First-principles data

gaseous RhOI (name: iodooxorhodium) was studied in G0W0@ωB97X-D3(BJ)//ωB97X-D3(BJ) (remark: not checked against measurements), where its binding energy of occupied level 1 (counted from the highest, with levels of like energy grouped) equals 9.3 eV, its binding energy of occupied level 2 (counted from the highest, with levels of like energy grouped) equals 9.6 eV, its binding energy of occupied level 3 (counted from the highest, with levels of like energy grouped) equals 9.9 eV, its binding energy of occupied level 4 (counted from the highest, with levels of like energy grouped) equals 10.2 eV, its binding energy of occupied level 5 (counted from the highest, with levels of like energy grouped) equals 10.6 eV and its binding energy of occupied level 6 (counted from the highest, with levels of like energy grouped) equals 11.0 eV.
Within G0W0@ωB97X-D3(BJ)//ωB97X-D3(BJ), gaseous Zr(NMe2)3(O2CH) (name: tris(dimethylamido)(formato)zirconium) (remark: not checked against measurements) is found to have a binding energy of occupied level 1 (counted from the highest, with levels of like energy grouped) of 8.1 eV, a binding energy of occupied level 2 (counted from the highest, with levels of like energy grouped) of 8.4 eV, a binding energy of occupied level 3 (counted from the highest, with levels of like energy grouped) of 10.6 eV, a binding energy of occupied level 4 (counted from the highest, with levels of like energy grouped) of 10.8 eV, a binding energy of occupied level 5 (counted from the highest, with levels of like energy grouped) of 11.2 eV and a binding energy of occupied level 6 (counted from the highest, with levels of like energy grouped) of 11.7 eV.
Within G0W0@ωB97X-D3(BJ)//ωB97X-D3(BJ), gaseous Sc(NH2)(OEt)2 (name: amidodiethoxoscandium) (remark: not checked against measurements) is found to have a binding energy of occupied level 1 (counted from the highest, with levels of like energy grouped) of 9.0 eV, a binding energy of occupied level 2 (counted from the highest, with levels of like energy grouped) of 10.1 eV, a binding energy of occupied level 3 (counted from the highest, with levels of like energy grouped) of 10.3 eV, a binding energy of occupied level 4 (counted from the highest, with levels of like energy grouped) of 12.1 eV, a binding energy of occupied level 5 (counted from the highest, with levels of like energy grouped) of 13.1 eV and a binding energy of occupied level 6 (counted from the highest, with levels of like energy grouped) of 13.5 eV.
Within G0W0@ωB97X-D3(BJ)//ωB97X-D3(BJ), gaseous WPhF5 (name: pentafluoro(phenyl)tungsten) (remark: not checked against measurements) is found to have a binding energy of occupied level 1 (counted from the highest, with levels of like energy grouped) of 9.8 eV, a binding energy of occupied level 2 (counted from the highest, with levels of like energy grouped) of 9.8 eV, a binding energy of occupied level 3 (counted from the highest, with levels of like energy grouped) of 11.3 eV, a binding energy of occupied level 4 (counted from the highest, with levels of like energy grouped) of 12.8 eV, a binding energy of occupied level 5 (counted from the highest, with levels of like energy grouped) of 13.2 eV and a binding energy of occupied level 6 (counted from the highest, with levels of like energy grouped) of 13.8 eV.
Within G0W0@ωB97X-D3(BJ)//ωB97X-D3(BJ), gaseous BaI2 (name: barium diiodide) is found to have a binding energy of occupied level 1 (counted from the highest, with levels of like energy grouped) of 9.0 eV.
gaseous WCp2H (name: bis(cyclopentadienyl)hydridotungsten) was studied in G0W0@ωB97X-D3(BJ)//ωB97X-D3(BJ) (remark: not checked against measurements), where its binding energy of occupied level 1 (counted from the highest, with levels of like energy grouped) equals 5.8 eV, its binding energy of occupied level 2 (counted from the highest, with levels of like energy grouped) equals 6.2 eV, its binding energy of occupied level 3 (counted from the highest, with levels of like energy grouped) equals 6.5 eV, its binding energy of occupied level 4 (counted from the highest, with levels of like energy grouped) equals 8.9 eV, its binding energy of occupied level 5 (counted from the highest, with levels of like energy grouped) equals 9.1 eV and its binding energy of occupied level 6 (counted from the highest, with levels of like energy grouped) equals 9.6 eV.
gaseous GaHMeCl (name: chlorohydrido(methyl)gallium) was studied in G0W0@ωB97X-D3(BJ)//ωB97X-D3(BJ), where its binding energy of occupied level 1 (counted from the highest, with levels of like energy grouped) equals 10.7 eV.
gaseous ZrCp2Cl2 (name: dichlorobis(cyclopentadienyl)zirconium) was studied in G0W0@ωB97X-D3(BJ)//ωB97X-D3(BJ) (remark: not checked against measurements), where its binding energy of occupied level 1 (counted from the highest, with levels of like energy grouped) equals 8.8 eV, its binding energy of occupied level 2 (counted from the highest, with levels of like energy grouped) equals 9.3 eV, its binding energy of occupied level 3 (counted from the highest, with levels of like energy grouped) equals 10.0 eV, its binding energy of occupied level 4 (counted from the highest, with levels of like energy grouped) equals 10.6 eV, its binding energy of occupied level 5 (counted from the highest, with levels of like energy grouped) equals 11.2 eV and its binding energy of occupied level 6 (counted from the highest, with levels of like energy grouped) equals 11.5 eV.